Computed values

When a surface In atom (bonded to 4 O, and to 2 F of the adsorbate; 1.2 Å below the adsorbate-free surface's top heavy atom) beside reacted ClF3 (split into ClF2O (with O from the slab, on In) and F (on In)) on amorphous InGaZnO4 surface at a coverage of 6.9 OH per nm² (areal coverage of 0.86 per square nanometer) is calculated with r²SCAN ΔSCF on r²SCAN+rVV10 geometries (remark: its lab check passed, but had no case like this; one small patch, and a learned potential made the glass; the surface is metastable, as it has a lower form; other products may be lower), the In 3d5/2 BE shift from the substrate signal is 0.33 eV, the initial-state contribution to the In 3d5/2 core-level shift relative to the substrate peak is -0.10 eV and the core-hole screening contribution to the In 3d5/2 BE shift relative to the substrate signal is 0.43 eV.